First-principles data

Formula & Symmetry & Method & Remark & Average N-site bond length (4 nearest neighbors) [Å] \\
\hline
Ga6InN4Sb3 & #8 & r2SCAN & doubtful: the result may have an error that comes from the set-up or the analysis & 2.063 \\
Al5N3As2 & Cm & r2SCAN & - & 1.964 \\
Ga3InN3As & #8 & r2SCAN & - & 2.050 \\